[DFT (LDA)] tetragonal AlHfC₂ (space group No. 123) (remark: without LO-TO splitting): highest phonon wavenumber at q = 0 (without LO–TO splitting) = 682 cm⁻¹
[HSE06+D3] F (space group C2/m), at 1.5 GPa (remark: without LO-TO splitting): highest phonon wavenumber at q = 0 (without LO–TO splitting) = 1104 cm⁻¹
[MACE-MPA-0 (machine-learned potential)] rhombohedral In₂Ti₂N (space group No. 166) (remark: without LO-TO splitting): highest phonon wavenumber at q = 0 (without LO–TO splitting) = 479 cm⁻¹
[PET-OMAD-S (machine-learned potential)] monoclinic NaCl₂ (space group No. 12) (remark: without LO-TO splitting): highest phonon wavenumber at q = 0 (without LO–TO splitting) = 404 cm⁻¹
[DFT-PBEsol] Ca3AlGa2Si2NbO14 (space group C2), -0.5% uniaxial strain along [100] (remark: without LO-TO splitting): highest phonon wavenumber at q = 0 (without LO–TO splitting) = 974 cm⁻¹
[DFT-r2SCAN] orthorhombic ordered In₀.₇₅Al₀.₂₅As₀.₅Sb₀.₅ (space group No. 35) (remark: without LO-TO splitting): highest phonon wavenumber at q = 0 (without LO–TO splitting) = 307 cm⁻¹
[PET-MAD-S 1.6 (machine-learned potential)] hexagonal hafnium disilicide (space group No. 180) (remark: without LO-TO splitting): highest phonon wavenumber at q = 0 (without LO–TO splitting) = 330 cm⁻¹
[DFT-PBEsol] rhombohedral Ta₂Nb₅ (space group No. 166) (remark: without LO-TO splitting): highest phonon wavenumber at q = 0 (without LO–TO splitting) = 205 cm⁻¹
[DFT-r2SCAN] RuCu3Ni2 (space group P3m1) (remark: without LO-TO splitting): highest phonon wavenumber at q = 0 (without LO–TO splitting) = 285 cm⁻¹
[MACE-MPA-0 (machine-learned potential)] D022 VPd3 (space group I4/mmm), -1% biaxial strain in the (001) plane (remark: without LO-TO splitting): highest phonon wavenumber at q = 0 (without LO–TO splitting) = 195 cm⁻¹
[DFT (LDA)] orthorhombic Al₂GaAs₃ (space group No. 71) (remark: without LO-TO splitting): highest phonon wavenumber at q = 0 (without LO–TO splitting) = 247 cm⁻¹
[DFT-r2SCAN] orthorhombic ordered Rb₀.₅K₀.₅AuSe₀.₅S₀.₅ (space group No. 38), (001) in-plane biaxial strain of +0.5% (remark: without LO-TO splitting): highest phonon wavenumber at q = 0 (without LO–TO splitting) = 320 cm⁻¹
[HSE06+D3] OsO4 (space group I-42m) (remark: without LO-TO splitting): highest phonon wavenumber at q = 0 (without LO–TO splitting) = 1064 cm⁻¹
[r2SCAN+D3(BJ)] α-Bi₂SeO₅, (100) in-plane biaxial strain of -1.6% (remark: without LO-TO splitting): highest phonon wavenumber at q = 0 (without LO–TO splitting) = 823 cm⁻¹
[MACE-MPA-0 (machine-learned potential)] tetragonal ordered BaZr₀.₅Ti₀.₅N₂ (space group No. 99), (001) in-plane biaxial strain of +1.2% (remark: without LO-TO splitting): highest phonon wavenumber at q = 0 (without LO–TO splitting) = 733 cm⁻¹
[DFT-r2SCAN] monoclinic In₂CuAgAu₂ (space group No. 5) (remark: without LO-TO splitting): highest phonon wavenumber at q = 0 (without LO–TO splitting) = 211 cm⁻¹
[PET-MAD-S 1.6 (machine-learned potential)] trigonal ordered Cd₀.₇₅Hg₀.₂₅S₀.₂₅Te₀.₇₅ (space group No. 156) (remark: without LO-TO splitting): highest phonon wavenumber at q = 0 (without LO–TO splitting) = 261 cm⁻¹
[rVV10] monoclinic ordered WS₁.₇₅Se₀.₂₅ (space group No. 8) (remark: without LO-TO splitting): highest phonon wavenumber at q = 0 (without LO–TO splitting) = 413 cm⁻¹
[DFT-r2SCAN] Ag2Tl (space group Cm), on the lattice of Ag2Al (remark: without LO-TO splitting): highest phonon wavenumber at q = 0 (without LO–TO splitting) = 214 cm⁻¹
[DFT-HSE06] hexagonal ruthenium monoboride (space group No. 194) (remark: without LO-TO splitting): highest phonon wavenumber at q = 0 (without LO–TO splitting) = 573 cm⁻¹
[rVV10] monoclinic AuNO₂F₆ (space group No. 10), pressure: 1.5 GPa (remark: without LO-TO splitting): highest phonon wavenumber at q = 0 (without LO–TO splitting) = 2312 cm⁻¹
[DFT-r2SCAN] monoclinic Bi₄LuYLi₆ (space group No. 12) (remark: without LO-TO splitting): highest phonon wavenumber at q = 0 (without LO–TO splitting) = 387 cm⁻¹
[DFT-PBEsol] monoclinic Ga₂Cu₄Pt₅Ni (space group No. 12), pressure: 8 GPa (remark: without LO-TO splitting): highest phonon wavenumber at q = 0 (without LO–TO splitting) = 263 cm⁻¹
[DFT-HSE06] orthorhombic ZnCu₂SiSe₂Te₂ (space group No. 42) (remark: without LO-TO splitting): highest phonon wavenumber at q = 0 (without LO–TO splitting) = 390 cm⁻¹
[DFT-PBEsol] InAl4SbAs4 (space group Imm2), +1.5% biaxial strain in the (001) plane, other dimensions held (remark: without LO-TO splitting): highest phonon wavenumber at q = 0 (without LO–TO splitting) = 351 cm⁻¹
[DFT-r2SCAN] tetragonal In₃CuSb₂Te₂ (space group No. 115), [100] axis strained uniaxially by -1% (remark: without LO-TO splitting): highest phonon wavenumber at q = 0 (without LO–TO splitting) = 186 cm⁻¹
[SevenNet-0 (machine-learned potential)] tetragonal Al₅Rh₄Ta (space group No. 123) (remark: without LO-TO splitting): highest phonon wavenumber at q = 0 (without LO–TO splitting) = 381 cm⁻¹
[DFT-PBEsol] orthorhombic Al₄Ga₂Sb₃As₃ (space group No. 25) (remark: without LO-TO splitting): highest phonon wavenumber at q = 0 (without LO–TO splitting) = 357 cm⁻¹
[AM05] CuAl2-type Ta2Ni (space group I4/mcm), +3% biaxial strain in the (001) plane (remark: without LO-TO splitting): highest phonon wavenumber at q = 0 (without LO–TO splitting) = 390 cm⁻¹
[DFT-r2SCAN] tetragonal NiPtCo₂Cu₂ (space group No. 123) (remark: without LO-TO splitting): highest phonon wavenumber at q = 0 (without LO–TO splitting) = 273 cm⁻¹
[r2SCAN+rVV10] monoclinic ordered Sn₀.₂₅Ge₀.₇₅Se₀.₇₅Te₀.₂₅ (space group No. 6) (remark: without LO-TO splitting): highest phonon wavenumber at q = 0 (without LO–TO splitting) = 225 cm⁻¹
[DFT-PBEsol] tetragonal ordered SrLiSi₀.₅Ge₀.₅ (space group No. 99) (remark: without LO-TO splitting): highest phonon wavenumber at q = 0 (without LO–TO splitting) = 372 cm⁻¹